DFT results

CdI2-type FeBr2, +1% [11-20] uniaxial strain; rev-vdW-DF2; average Poisson strain -0.253 %
Fe6GeSi (P4/mmm), -2% biaxial strain in the (001) plane; r2SCAN meta-GGA; electronic density of states near the Fermi level (within about 0.2 eV) 0.470 states/eV per atom; spin polarisation near the Fermi level -2.79 %; maximum spin magnetic moment on a single atom 2.621 Bohr magnetons
Mg10TlGa (C2), -1.5% biaxial strain in the (001) plane; LAK (remark: doubtful); E_strain 2.231 meV atom⁻¹
In3GaAs3Sb (Amm2); r²SCAN+D3(BJ)-ATM (remark: without LO-TO splitting); highest-frequency Γ mode without LO–TO splitting 220 1/cm
Zr2SnHfO8 (I-42m); MACE-MPA-0 (machine-learned potential) (remark: without LO-TO splitting); highest-frequency Γ mode without LO–TO splitting 696 1/cm
B2 CoGa, +1.6% [111] uniaxial strain, lateral dimensions fixed; DFT (PBE); electronic density of states near the Fermi level (within about 0.2 eV) 0.639 states/eV per atom; ⟨vF⟩ 2.485 10⁵ m/s; E_strain 2.612 meV atom⁻¹; uniaxial normal stress (compression negative) 4.651 GPa
TiGeSi (F222), (001) in-plane biaxial strain of -1%; DFT (PBE); volume per atom 15.0 Å3/atom
MgSnO2 (P4mm); PBE0@PBE; calculated Eg 3.16 eV
Pd3Sn (P-6m2), (0001) in-plane biaxial strain of -1.2%; SevenNet-0 (machine-learned potential); E_strain 1.266 meV atom⁻¹; average in-plane stress (σxx + σyy)/2 (tensile > 0) -1.021 GPa
YInGa4Al2N8 (Pm); DFT-LDA; conduction-band effective mass 0.20 m0
KAuCl2 (Amm2); DFT (PBEsol); ΔHf -0.83 eV atom⁻¹
In2PSb (P-4m2); r2SCAN meta-GGA; compression modulus 54 GPa